Formula & Space group & System & Method & Remark & Surface formation energy [J m⁻²] \\
\hline
monoclinic Rb$_{7}$O$_{3}$(001) slab & P2/m & - & r2SCAN+rVV10 & - & 0.1 \\
tetragonal Zr$_{2}$Sb(001) slab & I4/mmm & - & r2SCAN & - & 1.3 \\
hexagonal CaNi$_{4}$B(0001) slab & P6/mmm & without spin polarization & PBEsol & - & 2.0 \\
LaScSe3 & Pnma & (001) surface & r2SCAN+rVV10 & - & 0.6 \\
NiHfTe2 & Cmce & (010) surface, no spin & r2SCAN+rVV10 & - & 0.2 \\
orthorhombic Gd$_{3}$Pd$_{4}$Si$_{4}$(411) slab & Immm & - & r2SCAN+rVV10 & - & 1.6 \\
beta-copper tetraborate(110) slab & - & - & r2SCAN+U+rVV10 & - & 0.7 \\
rhombohedral Bi$_{3}$AsTe$_{6}$(0001) slab & R3m & - & r2SCAN & - & 0.0 \\
orthorhombic La$_{2}$HfO$_{5}$(110) slab & Pnma & - & r2SCAN & - & 1.0 \\
monoclinic Ba$_{2}$LaBiO$_{6}$(31-1) slab & C2/m & - & r2SCAN+rVV10 & perhaps lowered by a distortion & 1.1 \\
orthorhombic ZrWMo(001) slab & Imma & - & r2SCAN & - & 3.1 \\
delta-dinickel silicide(100) slab & - & without spin polarization & r2SCAN & - & 2.0 \\
Ti6ZnSb & Pm-3 & (110) surface & r2SCAN & - & 1.8 \\
orthorhombic Zr$_{3}$ZnGa$_{3}$(041) slab & Cmcm & - & r2SCAN & - & 1.7 \\
tetragonal Nb$_{5}$GaSn$_{2}$(112) slab & I4/mcm & - & r2SCAN & - & 1.9 \\
orthorhombic MoCoB(013) slab & Pnma & without spin polarization & r2SCAN & - & 3.5 \\
orthorhombic CdBeSe$_{2}$(210) slab & Pna2$_{1}$ & - & r2SCAN+rVV10 & - & 0.5 \\
Y3GeSe2 & Immm & (010) surface & r2SCAN+rVV10 & - & 0.9 \\
orthorhombic Mg$_{5}$NbRh$_{6}$(010) slab & Cmmm & - & r2SCAN & - & 1.6 \\
Mg3MnNi8 & R3m & (11-26) surface & r2SCAN & - & 1.9 \\
monoclinic W$_{3}$I$_{7}$(111) slab & P2$_{1}$/c & - & r2SCAN & - & 0.1 \\
tetragonal Sm$_{3}$Si$_{6}$N$_{11}$(101) slab & P4bm & - & r2SCAN & - & 2.2 \\
monoclinic EuGd$_{2}$BeO$_{5}$(110) slab & P2$_{1}$/c & - & r2SCAN & - & 1.3 \\
triclinic Ca$_{2}$Ga$_{2}$Se$_{2}$S$_{3}$(101) slab & P1 & - & r2SCAN & - & 0.3 \\
Pr2NdSi2 & P4/mbm & (310) surface & r2SCAN & - & 1.1 \\
hexagonal Er$_{3}$CuAl$_{3}$Sn$_{2}$(10-10) slab & P-62m & - & r2SCAN & - & 1.0 \\
double perovskite lanthanum zinc titanate(11-3) slab & - & - & r2SCAN+rVV10 & perhaps lowered by a distortion & 1.3 \\
Sb2SiSe4 & R-3m & (0001) surface & r2SCAN+rVV10 & - & 0.2 \\
orthorhombic CdInBr$_{3}$(110) slab & Pnma & - & r2SCAN+rVV10 & perhaps lowered by a distortion & 0.3 \\
rhombohedral La$_{3}$Pd$_{4}$(14-50) slab & R-3 & - & PBEsol & - & 1.0 \\
rhombohedral CaTiAs$_{2}$(10-14) slab & R-3m & - & r2SCAN & - & 0.6 \\
alpha-zinc diphosphide(112) slab & P4$_{3}$2$_{1}$2 & - & r2SCAN & - & 0.9 \\